Crystal; Symmetry; System; Theory; Result
CoAl2; Fm-3m; -; HISS; "density of states within about 0.2 eV of the Fermi level 0.458 states/eV per atom; mean Fermi velocity 8.111 10⁵ m/s; shear modulus (Hill average) 52.93 GPa; Young's modulus (Hill average) 140.3 GPa; elastic constant C11 217.2 GPa; elastic constant C12 92.85 GPa"
LaNi2As2; I4/mmm; +1.5% biaxial strain in the (001) plane; PBEsol; "density of states within about 0.2 eV of the Fermi level 0.410 states/eV per atom; energy relative to the unstrained cell 3.985 meV/atom; mean in-plane stress, positive in tension 2.527 GPa"
Ba3Sr; Fm-3m, no. 225; -; r2SCAN; "density of states within about 0.2 eV of the Fermi level 1.470 states/eV per atom; mean Fermi velocity 2.633 10⁵ m/s; Drude plasma energy (mean over directions) 2.465 eV; resistivity times mean free path, ρλ (mean over directions) 27.65 10⁻¹⁶ Ω m²"
TaMoAs2; Imm2, no. 44; (100) plane strained biaxially by -2%; PBEsol; "density of states within about 0.2 eV of the Fermi level 0.363 states/eV per atom; mean Fermi velocity 4.753 10⁵ m/s; Drude plasma energy (mean over directions) 3.800 eV; resistivity times mean free path, ρλ (mean over directions) 17.63 10⁻¹⁶ Ω m²; energy relative to the unstrained cell 12.42 meV/atom; mean in-plane stress, positive in tension -6.028 GPa"
ZrPtSe2Te2; P3m1, no. 156; +1.5% axial strain along [11-20] at fixed cross-section; HSE06+D3(BJ); "density of states within about 0.2 eV of the Fermi level 0.160 states/eV per atom; energy relative to the unstrained cell 2.309 meV/atom; uniaxial stress, positive in tension 2.025 GPa"
TiNb4; R-3m, no. 166; -; HSE06; density of states within about 0.2 eV of the Fermi level 1.067 states/eV per atom
YNiInSi2; I-4m2, no. 119; -; LAK; density of states within about 0.2 eV of the Fermi level 0.403 states/eV per atom
Zr2VC3; I4/mmm; -; PBEsol; "density of states within about 0.2 eV of the Fermi level 0.396 states/eV per atom; shear modulus (Hill average) 176.7 GPa; Young's modulus (Hill average) 428.3 GPa; elastic constant C11 471.2 GPa; elastic constant C12 156.0 GPa; elastic constant C13 106.7 GPa"
Zr4Al; I4/m; -; r2SCAN+D3(BJ); density of states within about 0.2 eV of the Fermi level 1.168 states/eV per atom
In3B2As4Sb; R3m, no. 160; constrained to the Ga3B2As4Sb lattice; LDA; density of states within about 0.2 eV of the Fermi level 0.128 states/eV per atom
La2PtGa; Amm2, no. 38; -; PBEsol; "density of states within about 0.2 eV of the Fermi level 1.081 states/eV per atom; mean Fermi velocity 2.468 10⁵ m/s; shear modulus (Hill average) 11.43 GPa; Young's modulus (Hill average) 32.54 GPa; Drude plasma energy (mean over directions) 2.965 eV; resistivity times mean free path, ρλ (mean over directions) 15.18 10⁻¹⁶ Ω m²"
Mo2Si; I4/mcm, no. 140; +1.8% shear deformation between [100] and [001]; r2SCAN+rVV10; density of states within about 0.2 eV of the Fermi level 0.722 states/eV per atom
Ag2Ga2SSe3; R3m, no. 160; -; r2SCAN+D3(BJ); density of states within about 0.2 eV of the Fermi level 0.652 states/eV per atom
ZrPt2Se3Te3; P3m1, no. 156; -; HSE12+SOC; density of states within about 0.2 eV of the Fermi level 0.119 states/eV per atom
ZrNi4Zn; F-43m, no. 216; -; LDA; density of states within about 0.2 eV of the Fermi level 0.578 states/eV per atom
LaSc4; I4/mmm, no. 139; uniaxial strain ∥ [001]: -1.2%; LDA; density of states within about 0.2 eV of the Fermi level 1.868 states/eV per atom